compound	system	functional	remark	result
a-Al<sub>2</sub>O<sub>3</sub> with an OH site density of 7.2 sites/nm²	reaction O-H* + HfCpCl3 → O-Hf(C5H5)Cl2* + HCl (HfCpCl3 = trichloro(cyclopentadienyl)hafnium), surface cell area 1.11 nm², p = 10 Pa	transition-state theory on optB88-vdW//r²SCAN+rVV10	r2SCAN+rVV10 missed its lab check on sticking probabilities; a higher saddle may lie on the way; a lower path may exist; includes a surface proton's move; one patch of a glass that a learned potential made; other bonds change too; the slab has a lower form; with estimated vibrations	log10 of the net rate per site in s⁻¹, ignoring competing reactions (150 °C) 4.0; log10 of the net rate per site in s⁻¹, ignoring competing reactions (250 °C) 4.1; log10 of the net rate per site in s⁻¹, ignoring competing reactions (350 °C) 4.1; log10 of the net rate per site in s⁻¹, ignoring competing reactions (450 °C) 4.0
porous low-k organosilicate glass (SiCOH) with two methyl groups per three Si atoms (simulated as Si<sub>27</sub>C<sub>18</sub>O<sub>45</sub>H<sub>54</sub>)	reaction Si-CH3 + NH3 → Si-NH2 + CH4 of one molecule with one Si-CH3 bond, for one representative 1.84 Å Si–C bond, attacked Si coordinated by 3 O and 1 C, leaving C by 3 H and 1 Si, at 111°, 111° and 112° to the breaking bond	r²SCAN on r²SCAN+rVV10 geometries	barely checked against measurements; the glass is a bond-switching model; probably about 0.2 eV too low, to judge by coupled cluster on molecules	transition-state energy (relative to the free gas and the empty glass) 2.39 eV; activation barrier (from the molecule's lowest state beside the bond) 2.53 eV
bare NiAl(110)	surface Ni atom (bonded to 6 Al and 4 Ni, and to P of the adsorbate; level with the adsorbate-free surface's top heavy atom) beside intact adsorbed PH3, coverage 1.08 per nm²	RPBE ΔSCF on r²SCAN+rVV10 geometries	its lab check passed, but had no case like this	core-level Ni 2p3/2 binding energy (from the Fermi level, calibrated to one measured line) 853.20 eV; core-level Ni 2p3/2 binding-energy shift (relative to the substrate's own line) 0.33 eV
clean Cu(111) surface	Br atom (bonded to 3 Cu of the surface) of adsorbed atomic Br, adsorbate coverage of 1.14 per nm²	PBEsol ΔSCF on r²SCAN+rVV10 geometries	not checked against measurements	core-level Br 3d5/2 binding-energy shift (relative to Br bonded to H in gaseous HBr, after adding the adsorbate-free surface's work function) -3.63 eV